At the r2SCAN+rVV10 level, the CuInS2(101)/ZnTe(110) interface shows a work of interfacial separation of 0.592 J m-2, a minimum atom–atom distance between film and substrate of 2.35 Å and a potential step due to the interface dipole of 0.418 eV.

According to r2SCAN+rVV10, Pnma GeS(100) on P4/nmm BiOF(001) has a work of interfacial separation of 0.366 J m-2, a minimum atom–atom distance between film and substrate of 2.68 Å and a potential step due to the interface dipole of 0.112 eV.

At the r2SCAN+rVV10 level, C2221 Y3TaO7(110) on Fm-3m CeO2(111) shows a work of interfacial separation of 2.31 J m-2, a minimum atom–atom distance between film and substrate of 2.18 Å and a potential step due to the interface dipole of -0.524 eV.

At the r2SCAN+rVV10 level, the KHgF3(100)/KCl(100) interface shows a work of interfacial separation of 0.829 J m-2, a minimum atom–atom distance between film and substrate of 2.60 Å and a potential step due to the interface dipole of 0.208 eV.

At the r2SCAN+rVV10 level, bilayer La2GeI2 shows an interlayer separation energy of 0.197 J m-2, an interlayer shear stiffness of 7.41 GPa/nm and a van der Waals gap (nucleus to nucleus) of 3.41 Å.

According to r2SCAN+rVV10, P-3m1 Ge2Sb2Te5(0001) on P63/mmc MoTe2(0001) has a work of interfacial separation of 0.288 J m-2, a minimum atom–atom distance between film and substrate of 3.83 Å and a potential step due to the interface dipole of -0.0182 eV.

At the r2SCAN+rVV10 level, the SrTiO3(100)/CuBr(100) interface, fit 2 shows a work of interfacial separation of 0.816 J m-2, a minimum atom–atom distance between film and substrate of 1.86 Å and a potential step due to the interface dipole of -2.25 eV.

At the r2SCAN+rVV10 level, Fm-3m Ag(100) on P4/nmm Bi2OS2(001) (remark: this method failed a lab check: work of separation) shows a work of interfacial separation of 0.863 J m-2.

According to r2SCAN+rVV10, Pd(111) on top of ZrSiO4(100) (remark: this method failed a lab check: a work of adhesion's change between two substrates) has a work of separation (WoS) of 1.01 J m-2, a work of adhesion (limited to the metal's work of cohesion) of 1.01 J m-2 and a contact angle of 118 deg.

At the r2SCAN+rVV10 level, the MgPd(100)/bcc W(100) interface, fit 4 shows a work of interfacial separation of 5.00 J m-2, a minimum atom–atom distance between film and substrate of 2.78 Å and a junction contact potential of 0.344 eV.

At the r2SCAN+rVV10 level, the YP(100)/TmIn3(100) interface shows a work of interfacial separation of 1.22 J m-2, a minimum atom–atom distance between film and substrate of 2.78 Å and a junction contact potential of 0.423 eV.

According to r2SCAN+rVV10, the Li3NbO4(100)/orthorhombic BaTiO3(100) interface has a work of interfacial separation of 1.92 J m-2, a minimum atom–atom distance between film and substrate of 1.98 Å and a potential step due to the interface dipole of -0.538 eV.